## HfCoAl5 in #123, neutral Al antisite on the Hf site, 28-atom simulation cell
r2SCAN results
density of states within about 0.4 eV of the Fermi level: 0.347 states/eV per atom

## SnZnGe2O6 in #146, neutral Zn monovacancy, 40-atom simulation cell
r2SCAN results
density of states within about 0.4 eV of the Fermi level: 0.091 states/eV per atom

## FeCo2Ni4 in #160
PBEsol results
density of states within about 0.4 eV of the Fermi level: 1.163 states/eV per atom
spin polarisation near the Fermi level: -56.60 %
largest spin moment on one atom: 2.443 μB

## PtPd9Sn2 in #123, Bi on the Sn site, substitution level 1/4
HSE03 results
density of states within about 0.4 eV of the Fermi level: 0.613 states/eV per atom

## NbMoSe3Te in #164, Bi on the Se site (site 3 of 3), substitution level 1/18
HSE06 results
density of states within about 0.4 eV of the Fermi level: 0.474 states/eV per atom

## Pt2AuPd5 in I4/mmm
LDA results
density of states within about 0.4 eV of the Fermi level: 1.512 states/eV per atom

## Nb2MoCu in #123, Hf on the Mo site, substitution level 1/8
r2SCAN+SOC results
density of states within about 0.4 eV of the Fermi level: 0.783 states/eV per atom

## TiCo4Pt in #216, neutral Co monovacancy, 24-atom simulation cell
PBEsol results
remark: doubtful
density of states within about 0.4 eV of the Fermi level: 1.234 states/eV per atom
spin polarisation near the Fermi level: -57.73 %
net spin moment of the cell: 20.69 μB
largest spin moment on one atom: 1.542 μB

## Sr2RhPt3Si4 in #115
HSE06 results
density of states within about 0.4 eV of the Fermi level: 0.356 states/eV per atom

## Ti5Pt3 in P63/mcm
r2SCAN+SOC results
density of states within about 0.4 eV of the Fermi level: 0.940 states/eV per atom

## TiIrRh2 in #123
MS2 results
density of states within about 0.4 eV of the Fermi level: 0.775 states/eV per atom

## ZrTi2AgN in #123, neutral Ti antisite on the Ag site, 30-atom simulation cell
PBEsol results
density of states within about 0.4 eV of the Fermi level: 0.843 states/eV per atom

## Nb6RhAu in #200, Cd on the Au site, substitution level 1/4
optB86b-vdW results
density of states within about 0.4 eV of the Fermi level: 1.006 states/eV per atom

## Ta2Pd9Zn in #123, W on the Ta site, substitution level 1/8
HSE06 results
density of states within about 0.4 eV of the Fermi level: 0.373 states/eV per atom

## Sc2IrAgAl4 in #6
r2SCAN results
density of states within about 0.4 eV of the Fermi level: 0.412 states/eV per atom

## Nb5Pt4Cu in #123
optB88-vdW results
density of states within about 0.4 eV of the Fermi level: 0.756 states/eV per atom

## Pd3PtCu4 in #229
HSE12s results
remark: doubtful: the average over energy may be far from the value at the Fermi level itself, and can even change the other way
density of states within about 0.4 eV of the Fermi level: 0.458 states/eV per atom

## ScRhNiZn in #216, neutral Zn antisite on the Sc site, 32-atom simulation cell
HSE06 results
density of states within about 0.4 eV of the Fermi level: 0.287 states/eV per atom

## Ca3Al4Sn2 in #157, neutral Al monovacancy (9-fold site), 54-atom simulation cell
r2SCAN results
density of states within about 0.4 eV of the Fermi level: 0.361 states/eV per atom

## Nb2SnTe6 in #12
rVV10 results
density of states within about 0.4 eV of the Fermi level: 0.584 states/eV per atom
shear modulus (Hill average): 15.45 GPa
Young's modulus (Hill average): 40.31 GPa
highest zone-centre vibration of the computed cell: 223.1 cm⁻¹
Poisson's ratio (Hill average): 0.304

## La3Te2S in P-3m1, neutral La interstitial, 24-atom cell
PBEsol results
density of states within about 0.4 eV of the Fermi level: 0.603 states/eV per atom

## Pt2PdAu9 in #123, neutral Au antisite on the Pt site, 24-atom simulation cell
r2SCAN results
density of states within about 0.4 eV of the Fermi level: 0.328 states/eV per atom

## Ba2LuWO6 in Fm-3m, Sr substituting for Lu, 1 in 4
MS-B86bl results
density of states within about 0.4 eV of the Fermi level: 0.296 states/eV per atom

## Fr2WF6 in #225
r2SCAN results
remark: doubtful: the average over energy may be far from the value at the Fermi level itself, and can even change the other way
density of states within about 0.4 eV of the Fermi level: 0.935 states/eV per atom

## AuAg2Sn in #119
BEEF-vdW results
density of states within about 0.4 eV of the Fermi level: 0.262 states/eV per atom

## Cu5AuSn2 in Amm2, As substituting for Sn (site 2 of 2), 25% As
BLYP results
density of states within about 0.4 eV of the Fermi level: 0.286 states/eV per atom

## Ti2MoAl5 in P4/mmm, neutral Mo vacancy, 32-atom cell
HISS results
density of states within about 0.4 eV of the Fermi level: 0.305 states/eV per atom

## Ti8CN4 in R-3m, neutral Ti vacancy (3-fold site), 26-atom cell
r2SCAN results
density of states within about 0.4 eV of the Fermi level: 0.474 states/eV per atom

## Ca2Au3Sn2 in #12, neutral Sn monovacancy (11-fold site), 42-atom simulation cell
WC results
density of states within about 0.4 eV of the Fermi level: 0.359 states/eV per atom

## CsCl-type RhIn in #221
LDA (VWN) results
density of states within about 0.4 eV of the Fermi level: 0.508 states/eV per atom

## CaAu4Al8Si in #99
r2SCAN-L results
density of states within about 0.4 eV of the Fermi level: 0.277 states/eV per atom

## MoCrC in P3m1
MGGAC results
density of states within about 0.4 eV of the Fermi level: 0.707 states/eV per atom